Simulation summary

| Formula | Symmetry | Functional | Remark | Result |
|---|---|---|---|---|
| SrCo2Fe(PO4)3 | Imma | r2SCAN+U | - | unsigned quadrupole coupling constant (QCC) of Co 94.6 MHz; highest Co NQR frequency 18.8 MHz; principal EFG component V_zz at the Fe site 8.22 ×10²¹ V/m²; electric field gradient asymmetry η at the iron nucleus 0.51 |
| Ti2Ru | Cmcm | DFT (r2SCAN) | metallic, and in good metals electrons carry most of the heat | κ_el at 300 K from the Wiedemann–Franz relation 30 W/mK; bulk/shear modulus ratio 1.94; longitudinal speed of sound 6.43 km s⁻¹; speed of sound (transverse waves) 3.56 km s⁻¹; mean acoustic wave velocity 3.96 km s⁻¹; Debye temperature T_D 476 K; minimum lattice thermal conductivity 1.2 W/mK |